Calculated properties

Formula; Symmetry; System; Functional; Result; observed
Sr₂GaTaO₆; I4/m, tetragonal; -; r²SCAN; "r2SCAN phonon thermal conductivity in the a direction at 300 K from Boltzmann transport theory 4.16 W/m·K; κL along b at 300 K (r2SCAN, phonon BTE) 4.16 W/m·K; c-axis phonon thermal conductivity κph at T = 300 K (Boltzmann transport equation, r²SCAN meta-GGA) 5.02 W/m·K; phonon mean free path at 50% cumulative lattice thermal conductivity at 300 K (BTE, r2SCAN) 3.2 nm; isotropic average of the lattice thermal conductivity tensor at 300 K without isotopic disorder (phonon Boltzmann equation, r2SCAN meta-GGA) 4.45 W/m·K; Γ_4ph/Γ_total of heat-carrying phonons at 300 K (r2SCAN, BTE) 15.0 %"; -
HfZr₂N(001); C222₁, orthorhombic; -; r²SCAN; E_surf 2.25 J/m^2; -
Co₇ZnN₂; Fm-3m, cubic; -; phonons alone in PBEsol, with the spins held in order, at 300 K; "resistivity due to electron-phonon scattering at 300 K 36.68 μΩ-cm; electronic mean free path ℓ (300 K, phonon scattering only) 6.3 nm"; -
Ge3Te4; Pnma; -; r²SCAN; "density ρ 5.44 g/cm3; formation energy with respect to competing phases 69 meV atom⁻¹; crystal binding energy relative to isolated atoms 2.95 eV/atom"; -
Gd₂ZrO₅; Cmcm, orthorhombic; -; HSE06, on the structure from r2SCAN+U; electronic dielectric constant 3.54; -
SnSi₃; Pm-3m, cubic; -; r²SCAN; "TD-DFT optical penetration depth δp at λ = 30.4 nm 64.2 nm; TD-DFT optical penetration depth δp at λ = 58.4 nm 215.2 nm; TD-DFT reflectivity R at λ = 30.4 nm 0.14 %; TD-DFT reflectivity R at λ = 58.4 nm 3.3 %"; -
Ni₂GaS₃(101); Cc, monoclinic; no spin; GGA-PBEsol; E_surf 0.56 J/m^2; -
CaGa₂O₄; P2₁, monoclinic; -; r2SCAN+rVV10; static dielectric constant 9.4; CaGa2O4 (phase not stated): static permittivity 10.6 (ceramic, microwave frequency, sintered at 1275 C)